DFT results

Calculations on a surface N atom (bonded to 3 Al, and to Si of the adsorbate; 0.1 Å above the adsorbate-free surface's top heavy atom) beside intact adsorbed SiHCl3 on clean AlN(10-10) slab (surface concentration Γ = 1.08 nm⁻²) with HSE06 ΔSCF on r2SCAN+rVV10 geometries (remark: its lab check passed, but had no case like this; partly dissociated, with a bond stretched by over 18%; at best metastable, as a reacted form is lower) yield a N 1s BE (vs. E_vac of the adsorbate-free surface, one-point calibration to experiment) of 402.29 eV and a N 1s chemical shift referenced to the substrate's own N 1s line of 1.17 eV.

With r2SCAN molecular dynamics, we obtain for one impact of a neutral 25 eV Kr atom on Si(100)-(2×1), with one F on each dimer atom (incident along the normal, on a line that passes 1.31 Å from Si 2.5 Å below the top and 0.63 Å from Si 3.9 Å below the top, slab at 0 K, depths below the host's highest atom, negative above it) (remark: one trajectory, not a mean) a projectile KE after 54.2 fs of 21.13 eV, a projectile KE after 63.8 fs of 18.05 eV, a projectile KE after 76.8 fs of 12.25 eV, a projectile KE after 105.2 fs of 4.33 eV, a projectile KE after 258.2 fs of 0.17 eV and a projectile KE after 468.2 fs of 0.44 eV.

With HSE06, we obtain for the N-F pair (N(O)–F(O)) in orthorhombic N2OSi2 (Cmc2_1) (ground-state configuration in each charge state) (remark: not checked against measurements) an ε(+/0) − Ev of 1.43 eV, a pressure coefficient of the energy separation from the VBM up to the (+1/0) level of 7 meV/GPa and a pressure coefficient of EC − ε(+1/0) of 51 meV/GPa.

Calculations on the reaction Ru(C2H5)Cp(CO)2* → Ru(C2H5)Cp(CO)* + CO* on Ru(10-11) with harmonic transition-state theory on optB88-vdW//rev-vdW-DF2 (remark: the same calculation in rev-vdW-DF2 missed its lab check on barriers; the saddle is mainly another motion than the bond's breaking) yield a 200 °C forward rate constant, log10(k/s⁻¹) of 10.0, a 300 °C forward rate constant, log10(k/s⁻¹) of 10.5 and a 400 °C forward rate constant, log10(k/s⁻¹) of 10.9.

With RPBE//rev-vdW-DF2, we obtain for the reaction SiH2Cl2* → SiH2Cl* + Cl* on Ru/Si-terminated CsCl-type RuSi(110) precovered with 16.5 Ru per nm² (0.97 nm² cell) (remark: the surface itself rearranges; the program warned about an electronic state; an adsorbed state may be short-lived; a lower path, on which other bonds change too, may exist; the path may rise further; only an estimate, as no saddle converged; the top lies below the separated reactants or products) a reverse activation barrier from the separately adsorbed products of 2.01 eV.

With r²SCAN, we obtain for H interstitial in amorphous In-Sn-Zn-O (In:Sn:Zn = 1:1:1) (Zn–H–Zn bridge in charge state 0, bonds of 1.67 and 1.84 Å, min. H···O separation 2.38 Å) (remark: a learned potential made the glass) a QTAIM charge of H of -0.20 e.

With optB88-vdW//rev-vdW-DF2, we obtain for CO dissociation (CO* → C* + O*) on Mo(110) with atomic iodine preadsorbed at 6.2 nm⁻² (lateral cell area: 1.12 nm²) (remark: the same calculation in rev-vdW-DF2 missed its lab check on clean surfaces' barriers; the barrier may be too high, as the path starts above the reactants' lowest state) an activation energy from the adsorbed reactant of 1.31 eV, a reverse activation barrier from the separately adsorbed products of 2.56 eV and a transition-state energy relative to that on the clean surface, both referenced to the gas phase of 0.68 eV.

With harmonic transition-state theory on r2SCAN+rVV10//rev-vdW-DF2, we obtain for the reaction Al(CH3)3F* → Al(CH3)3* + F* on Pt(111) (remark: the same calculation in rev-vdW-DF2 missed its lab check on barriers; a bond is so stretched that an adsorbate may be little more than its pieces) a 200 °C forward rate constant, log10(k/s⁻¹) of -6.1, a 300 °C forward rate constant, log10(k/s⁻¹) of -2.8 and a 400 °C forward rate constant, log10(k/s⁻¹) of -0.5.

With r2SCAN with HSE06 band edges, we obtain for Au on the Li site in ferroelectric LiNbO3 (remark: spin-orbit coupling matters here, and is left out; less sure for a partly filled d or f shell; an unsure finite-size correction; the host's gap is unsure) an ε(4+/2+) − Ev of 2.00 eV and an Ec − ε(4+/2+) of 3.03 eV.

With r2SCAN ΔSCF, we obtain for the Li-Cl pair (Li(Ga)–Cl(O)) in monoclinic Ga2O3 (charge -1, on the Ga site with 4 O at 1.84 to 1.87 Å and the O site with 3 Ga at 1.84 to 1.94 Å, atom: Li with 3 O at 1.81 to 1.85 Å and 1 Cl at 2.28 Å, part of the defect) (remark: such values missed their lab check, which had only other elements) a Li 1s core-level shift with respect to Li_Ga in the -2 charge state of -0.15 eV, a Li 1s initial-state CLS vs. Li_Ga (q = -2) of 0.12 eV and a Li 1s XPS shift due to final-state effects (referenced to lithium substituting for gallium in the -2 charge state) of -0.27 eV.

With r²SCAN, we obtain for B on C's site next to Be on Si's site in 4H-SiC (P63mc) (in its lowest form at each charge) (remark: the pair may not be bound; not checked against measurements) a relaxation volume of the defect with charge -3, electron chemical potential at the VBM of 4.8 Å³, an Ω_rel for q = -3 with EF at the conduction-band minimum of 3.7 Å³, a change in formation energy per unit tensile biaxial strain in the (001) plane for charge state -3 with the Fermi level at the valence band maximum of -29 meV/%, a strain derivative of the defect formation energy for uniaxial stress along [100] (tensile strain positive), charge state -3, EF at the VBM, minimum over defect orientations of -13 meV/% and a strain coefficient of the formation energy (tension positive) for uniaxial loading along [100] with free lateral relaxation, most positive over orientations, charge -3, Fermi level at EV of -11 meV/%.

With r²SCAN, we obtain for cubic AlMo3 (Pm-3n) (Cr3Si-type crystal, [100] shear loading on (011), cell otherwise free to relax) a frequency of the softest non-translational phonon mode in a small supercell under 28% shear strain (negative values denote imaginary modes) of 1.91 THz.